Simulation summary

VPd3Se4 (P-43m) by vdW-DF-cx => volume per atom 23.7 Å³ per atom
monoclinic ordered SrBr$_{0.75}$Cl$_{1.25}$ (Pm), sheared by +5.4% between the [100] and [010] axes by r2SCAN meta-GGA => static dielectric constant κ 6.0
cubic GaRh$_{2}$V (Fm-3m) by r2SCAN meta-GGA => mean density of states in a window of roughly ±0.2 eV centred on E$_{F}$ 0.998 states/eV per atom, Fermi-surface average of v$_{F}$ 1.869 10⁵ m/s, spin polarization P close to the Fermi level 85.62 %, max. atomic spin moment m$_{s}$ 1.561 μB
Ca2PtPd (P4/mmm) by DFT-LDA => calculated electronic band gap 0.00 eV
8H-SZn by AM05 => calculated lowest direct band-gap energy E$_{dir}$ 2.152 eV; vs measured: band gap 3.83 eV (8H)
Cd2SnPbPSb3 (P1) by r2SCAN meta-GGA => volume per atom 33.2 Å³ per atom
tetragonal LuMgY (I4mm), same cell size and shape as MgLaY by BEEF-vdW (remark: doubtful: the average over energy may be far from the value at the Fermi level itself, and can even change the other way) => mean density of states in a window of roughly ±0.2 eV centred on E$_{F}$ 1.657 states/eV per atom
LaAuZn2Sn (I4mm) by PET-MAD-S 1.6 (machine-learned potential) => formation energy per atom -0.57 eV/atom
hexagonal B$_{2}$Ir$_{3}$Sr (P6/mmm) by MACE-MPA-0 (machine-learned potential) => arithmetic mean of the Voigt and Reuss shear moduli 121.8 GPa, E$_{Hill}$ 309.1 GPa, C$_{11}$ 391.7 GPa, C$_{12}$ 134.9 GPa, C$_{13}$ 133.1 GPa, C$_{33}$ 420.9 GPa
L12 Ni3Sn (Pm-3m), +1.6% uniaxial strain along [001], other dimensions held by HISS => lowest Γ-point phonon frequency excluding acoustic modes (imaginary reported as negative) 139.6 cm⁻¹
tetragonal HfS$_{4}$Si (I4$_{1}$/amd) by BEEF-vdW => formation energy per atom -1.04 eV/atom
trigonal F$_{6}$K$_{2}$Pb (P-3m1) by HISS => volume per atom 16.5 Å³ per atom
tetragonal Nb$_{2}$Ru$_{3}$Sc (P4/mmm) by r2SCAN meta-GGA => formation energy per atom -0.48 eV/atom
Ge5C (P21) by MS-B86bl => mean density of states in a window of roughly ±0.4 eV centred on E$_{F}$ 0.288 states/eV per atom
tetragonal CuGa$_{4}$Ir (P4/mmm) by r2SCAN meta-GGA => formation energy per atom -0.26 eV/atom
tetragonal Al$_{2}$InN$_{4}$Y (I-4) by TPSS (remark: doubtful: it includes the strain energy of another functional's geometry) => formation energy per atom -1.02 eV/atom